First-principles data

Crystal, Space group, Case, Functional, Remark, Result
diamond-cubic Ge, Fd-3m, "substitutional palladium impurity, net spin 0 μB at charge 0 and 1 μB at charge -1", DFT (r2SCAN), "the spin is unsure; the carrier changes its orbital on the way; other motions may carry the capture; such barriers missed their lab check, and real ones can be far lower", Marcus barrier for conduction-band electron capture by the 0 charge state 0.02 eV
"hydroxylated anatase TiO2(001), with 4.7 terminal OH per nm²", -, "reaction O-Ti(OMe)3* + H2O → O-Ti(OH)(OMe)2* + MeOH (co-reactant's ligand exchange; following O-H* + Ti(OMe)4 → O-Ti(OMe)3* + MeOH; the grafted Ti is bonded to one O and one OH of the surface), 1.28 nm² cell", rev-vdW-DF2//r²SCAN+rVV10, r2SCAN+rVV10 missed its lab check on barriers; a higher saddle may lie on the way; the barrier may be largely the molecule's release from another site; the saddle covers only a later part of the step; the saddle covers only part of the step, "Ea,rev (from adsorbed products) 0.00 eV"
zinc blende GaP, F-43m, "Sb_i migration, path: the lowest for long-range travel, charge -1", DFT (PBEsol), a rival form or path lies close; not checked against measurements, "minimum eigenvalue of ΔPij = Pij(saddle) − ⟨Pij(ground state)⟩, averaged over orientations, P being the elastic dipole tensor (positive for expansion) -10.5 eV; middle principal value of the elastic dipole difference between the transition state and the orientational average of the ground state, positive for expansion 1.9 eV; max. principal value of the migration dipole tensor, transition state minus orientational average of the ground state (> 0 for expansion) 5.0 eV"
amorphous oxide of In and Zn in the atomic ratio 1:1, -, "O atom (neighbours Zn at 1.90 Å (which has 4 O), Zn at 1.97 Å (4 O), Zn at 2.01 Å (4 O), In at 2.07 Å (5 O); 2.3 Å from the defect) at an O vacancy (charge +2; the missing O was bonded to 2 In and 2 Zn; nearest metals In at 2.2 Å, Zn at 2.3 Å, Zn at 2.5 Å, In at 2.7 Å and Zn at 2.9 Å), 1 eV broadening, energy scale calibrated to ZnO's measured peak", LAK with a full core hole on r²SCAN geometries, such values missed their lab check; a learned potential made the glass; includes a lasting rearrangement of the glass, O K-edge XANES onset energy at σ = 0.25 Mb 531.85 eV; intensity-weighted mean energy of the O K-edge absorption (528–548 eV) 538.72 eV; O K-edge XAS peak position (1st of 3 peaks) 536.5 eV; O K-edge NEXAFS peak energy (2nd peak out of 3) 540.3 eV; energy position of peak 3 of 3 in the O K-edge absorption spectrum 546.4 eV
the reactant complex of the gas-phase ligand exchange Al(C2H5)2Cl + Zn(C2H5)2 → Al(C2H5)3 + Zn(C2H5)Cl, -, singlet, r²SCAN-D4//ωB97X-D3(BJ), not checked against measurements, 298 K enthalpy referenced to the isolated reactants -62.7 kJ/mol
"zinc-blende ZnS(110), with one H2S for each top Zn, a third of them split into SH and H", -, "band of the S-H stretch of weakly hydrogen-bonded SH2 bonded to Zn (the lower in wavenumber of 2 such; one mode per cell) at the reacting site before the step S-H* + MoO2Cl2 → S-MoO2Cl* + HCl, 1.2 nm² cell", r²SCAN+rVV10, -, d_avg of the bonds involved in the stretching mode 1.368 Å; bond-parallel Cartesian force constant k∥ between the two bonded atoms 20.2 eV/Å²; H···S hydrogen bond distance 2.44 Å
antiparallel bilayer of CdI2-type ZnCl2 on GaS sliding from AbbA BaC to AbbA CbA stacking, -, "sites lettered from the bottom, anions in capitals, strained to a common lattice", optB86b-vdW, not checked against measurements, lattice parameter a 3.573 Å; change in the electrostatic potential rise from the vacuum below to the vacuum above 12.1 mV; switchable 2D polarisation (half the magnitude of the change in vertical dipole per unit area) 0.054 pC/m; peak interlayer shear stress (out of AbbA CbA stacking) 257 MPa
"Si(100)-(2×1), with one H on each dimer atom", -, "reaction Si-H* + AlEt3 → Si-Et* + AlHEt2 (ligand's swap with surface hydrogen), 1.18 nm² cell", r²SCAN+rVV10, "its k-points omit Γ, so the gap may be too wide", energy of the slab's lowest unoccupied state relative to the vacuum level after reaction and removal of any gas-phase product -3.37 eV
ZB GaAs, -, "gallium-sulfur pair (Ga_As–S_As), charge 0, spin 1/2, about C1 symmetry, nucleus: As with 4 Ga at 2.45 to 2.51 Å, 3.95 Å from the atom with the most spin", hybrid DFT (HSE06), sensitive to the k-mesh; the isotropic part lacks core polarization; in a test radical the isotropic part was over 25% off the all-electron value, ⁷⁵As A-tensor principal value closest to zero 40.7 MHz; ⁷⁵As principal hyperfine coupling constant of intermediate magnitude 42.6 MHz; ⁷⁵As principal hyperfine coupling constant of largest magnitude 108 MHz
a C dangling bond (backed by three C) near the interface of SiO2 on diamond(111), -, "0.7 Å into the diamond from interface 1, total charge 0, reaction: C• + H2O → C-OH + H", LC-ωPBE + transition-state theory with a kT/h prefactor, one path at one site in one model; not checked against measurements, "log10(k_forward [s⁻¹]), ZPE included, at 125 °C -28.0; log10(k_forward [s⁻¹]), ZPE included, at 400 °C -11.0; log10 k_−1 (k_−1 in s⁻¹, reverse step, ZPE-corrected) at 125 °C -1.1; log10 k_−1 (k_−1 in s⁻¹, reverse step, ZPE-corrected) at 400 °C 4.8"
amorphous oxide of Ga and Zn in the atomic ratio 1:1, -, "O atom (bonded to 2 Ga and 1 Zn at 1.84 to 2.03 Å), defect-free, quenched sample 8", HSE06 on r²SCAN geometries, such values missed their lab check; a learned potential made the glass, C_Q (e²qQ/h) of ¹⁷O 5.65 MHz
rutile GeO2, -, "substitutional cobalt impurity at the germanium site, charge 0, spin 1/2, about D2h symmetry, nucleus: Ge with 6 O at 1.87 to 1.92 Å, 3.42 Å from the atom with the most spin, mean of 4 alike", DD-PBE0 on HSE06 geometries, -, nuclear quadrupole coupling constant CQ of ⁷³Ge 18.1 MHz; net unpaired spin inside the atomic Voronoi polyhedron 0.000 electrons
"(2×2)-O/Ru(0001) (0.25 ML, hcp hollow)", -, "surface O atom (bonded to 3 Ru, and to W of the adsorbate; level with the adsorbate-free surface's top heavy atom) beside intact adsorbed WOCl4, coverage 0.99 per nm²", r²SCAN ΔSCF on r²SCAN+rVV10 geometries, "its lab check passed, but had no case like this; at best metastable, as a reacted form is lower", "O 1s binding energy (referenced to the Fermi level, calibrated to one measured line) 531.04 eV"
elementary step N2H4* → NH2NH* + H* on N(CH3)2-covered Mo(110) with 4.5 preadsorbed N(CH3)2 per nm², -, 1.12 nm² cell, optB88-vdW//rev-vdW-DF2, "the same calculation in rev-vdW-DF2 missed its lab check on clean surfaces' barriers; the layer rearranges into a higher form than its reference, and a lower one may exist", "ETS − EIS, with the adsorbed reactant as initial state 0.58 eV; Ea of the reverse step, with the products adsorbed apart as the reference 1.85 eV; difference in gas-referenced transition-state energy between the covered and clean surfaces (covered − clean) 0.85 eV"
the first transition state in the aqueous cleavage of the Hf-O bond of Hf(OH)3-OY(OH)2(H2O) (a cluster model of doped or mixed HfO2) by H3PO4, -, "3 further explicit waters, etchant at 1 mol/L, a path on which the metal first binds the new group; at this point: Hf-O forms", ωB97M-V/SMD//B3LYP-D4, -, Wiberg bond index of the Hf–O bond to the leaving group 0.57; intrinsic atomic orbital (IAO) charge on the Hf center 1.82 e; charge of the departing O atom in the intrinsic atomic orbital basis -0.80 e; Wiberg index of the developing Hf···O bond 0.06
TaTiN2, I4_1/amd, "single additional Na atom, an ordered alloy, having taken the site of one Ti, which it pushed off", DFT (r2SCAN), -, "Bader charge on Na 0.82 e; Na site moment, m(Na) 0 μ_B; V_rel 24.0 Å³; minimum Na-N distance 2.22 Å"
amorphous In-Ga-Zn oxide (In:Ga:Zn = 5:1:6), -, "O atom (bonded to 1 In, 1 Ga and 2 Zn; 3.81 Å from the defect) at interstitial H (charge +1; as a hydroxyl; nearest metals In at 2.5 Å, In at 2.6 Å, In at 2.7 Å, Ga at 2.7 Å and Zn at 3.0 Å)", DFT (r2SCAN), such values missed their lab check; a learned potential made the glass, C_Q (e²qQ/h) of ¹⁷O 1.95 MHz; EFG tensor asymmetry 0.33
monoclinic P21/c ZrO2 co-doped with Sr (6.25%) and Nb (12.5%) on the cation sublattice, -, "stress-free, one quasi-random Zr26Nb4Sr2O64 cell", DFT (r2SCAN), -, "tr(ε^S)/3 (static, relative) 22.3; smallest principal static relative permittivity, strain-clamped 17.6; intermediate principal value of the clamped static dielectric tensor 23.8; highest principal static relative permittivity at constant strain 25.5"
oxidation of the Ge–Si bond in the SiGe cluster model GeH2(SiH3)-SiH3 by H2O2 in aqueous solution, -, "2 further explicit waters, etchant at 1 mol/L, an alternative to the lowest path found, one-step oxidation", PBE0-D3(BJ)/SMD//B3LYP-D4, this method missed its lab check; ωB97M-V's barriers for Ge and SiGe are far above those from measured etch rates, "overall free-energy barrier ΔG‡ (25 °C, largest climb from the reactants or any earlier minimum) 129.1 kJ/mol"
rocksalt-structured ZnO with substitutional Si (4.17% of cation sites) and charge-compensating cation vacancies (4.17% of cation sites), -, "stress-free, one quasi-random Zn44Si2O48 cell", DFT (r2SCAN), not checked against measurements, a-axis lattice constant 4.251 Å
formation of ring-opened SiHN(C(CH3)(NCH3))(CH3)* from cyclo[C(CH3)(NCH3)N(CH3)SiH]* on Ni(111), -, -, rev-vdW-DF2, this method missed its lab check, "ETS − EIS, with the adsorbed reactant as initial state 0.26 eV"
(111) face of bare silver, -, "ordered monolayer of the phosphonic acid C4H11O3P (R-PO(OH)2 → RPO3* + H2, R = butyl), 3.47 molecules per nm², 1 per cell", rev-vdW-DF2, this kind of calculation missed its lab check; such changes were mostly too negative, work function shift ΔΦ on coating 0.07 eV
free-standing θ-Al2O3(001) slab (C2/m) with 6 cation layers, -, "indexed on a 11.8 × 2.9 × 5.6 Å cell, 2×1 cell, with 2 NH3 taken up on each face per 34 Å² cell", PBEsol on r²SCAN+rVV10 geometries, not checked against measurements, "integral adsorption energy per NH3, starting from the uncovered film (negative for exothermic uptake) -1.646 eV"
TiSi2, Fddd, V on Ti's site, DFT (r2SCAN), -, "Bader charge on V 0.89 e; V site moment, m(V) 0 μ_B; V_rel -4.8 Å³; minimum V-Si distance 2.51 Å; minimum V-Ti distance 3.20 Å"
N vacancy with added OH near the interface of Si3N4 on the polar faces of GaN, -, "1.4 Å into the GaN from interface 1, the Ga face, (0001), of GaN against Si3N4", DFT (r2SCAN), one site in one model; the passivant doesn't stay bonded at the defect; not checked against measurements, "dissociation energy into the defect plus a free OH radical (positive if bound), charge 0 conserved 5.52 eV; binding energy (positive if bound) relative to a free OH radical, Fermi level at the CBM of GaN 5.52 eV"
defect complex of Sn_In and F near the interface of amorphous HfO2 on amorphous In2O3, -, 0.3 Å into the amorphous In2O3 from interface 1, DFT (r2SCAN), one site in one model; shallow levels aren't counted; includes a wider rearrangement of the stack; its depth differs with its charge, stable charge state at the VBM of amorphous In2O3 2 e; defect charge state with the Fermi level at the conduction band edge of amorphous In2O3 0.00 e
reaction of SnCl4 with PH3 to form Sn(PH2)Cl3 and HCl in the gas phase, -, -, ωB97X-D3(BJ), -, "Sn-P distance (new bond, first product) 2.45 Å; Mayer bond order of the new Sn-P bond in the first product 1.02; q_Hirshfeld(Sn) in product 1 0.48 e; d(H–Cl) of the new bond in the second product 1.28 Å; Mayer bond index for the H-Cl bond formed in the second product 0.99"
amorphous oxide of In and Ga in the atomic ratio 2:1, -, "In atom (bonded to 6 O; to 5 O without the defect; 3.60 Å from the defect) at interstitial H (charge -1; as H on metal; nearest metals Ga at 1.7 Å, In at 2.2 Å, In at 2.8 Å, Ga at 2.9 Å and Ga at 3.1 Å)", DFT (r2SCAN), "not checked against measurements; a learned potential made the glass; the structure isn't a minimum in HSE06; usually not the lowest form at this charge; without the cell's charged background, about 0.2 eV higher per unit of positive charge; with the core hole its sign may differ", initial-state In 1s core-level shift (CLS) from the mean In binding energy in the defect-free film -0.27 eV; initial-state In 1s core-level shift (CLS) from the same atom's binding energy in the pristine structure -0.03 eV
outward B diffusion at the Si-terminated h-MoSi2(10-11) surface, -, "1.4 B atoms/nm², from its most stable site up to 2.15 Å deep to that on the surface", r²SCAN+rVV10 on rescaled rev-vdW-DF2 geometries, "not checked against measurements; not the effective barrier, as the route passes a lower minimum that would trap the atom", "transition-state energy relative to the initial state, excluding zero-point energy 0.83 eV"
AsGaIn≡As• near Al2O3 on As-terminated In0.5Ga0.5As(001), -, "1.3 Å into the In0.5Ga0.5As from interface 1, the upper As-terminated (001) face of In0.5Ga0.5As against Al2O3, total charge 0, reaction: As-H + NH3 → As-NH2 + H2", RPBE + transition-state theory with a kT/h prefactor, one path at one site in one model; may include a change elsewhere in the stack; not checked against measurements, "log10(k_forward [s⁻¹]), ZPE included, at 125 °C -8.9; log10(k_forward [s⁻¹]), ZPE included, at 400 °C 0.3; log10 k_−1 (k_−1 in s⁻¹, reverse step, ZPE-corrected) at 125 °C 0.3; log10 k_−1 (k_−1 in s⁻¹, reverse step, ZPE-corrected) at 400 °C 5.7"
"amorphous Si2N2O surface with 1.7 NH2/nm², 3.4 OH/nm² and 3.4 NH/nm²", -, "etch step (*N)(*O)2Si(NH2) + HF(g) + H2O(g) → (*N)(*O)SiF(NH2) + *OH + H2O(g) (HF breaking the Si-O back bond, with H2O as the proton's relay), at the Si that starts bonded to O at 1.63, O at 1.64, N at 1.71 and N at 1.72 Å, whose 1.63 Å bond breaks, 1.18 nm² cell", r²SCAN+rVV10, "this method missed its lab check on barriers; a higher saddle may lie on the way; a lower path may exist; its edge-sharing tetrahedra may be unusually reactive; one patch of a glass that a learned potential made; one site of one small amorphous model; the surface is metastable, as it has a lower form", "Ea (from the adsorbed state) 1.08 eV; transition-state energy relative to the separated reactants -0.64 eV; Ea,rev (from adsorbed products) 0.66 eV"
amorphous oxide of Ga and Zn in the atomic ratio 1:2, -, "Ga atom (bonded to 4 O; 3.88 Å from the defect) at interstitial H (charge -1; as a hydroxyl; nearest metals Ga at 2.3 Å, Ga at 2.5 Å, Ga at 2.5 Å, Zn at 3.0 Å and Zn at 3.5 Å)", LAK on r²SCAN geometries, "such values missed their lab check; a learned potential made the glass; metals trap two of the electrons, and in HSE06 such forms are almost never as stable as charge +1", gallium-71 quadrupolar coupling C_Q 14.9 MHz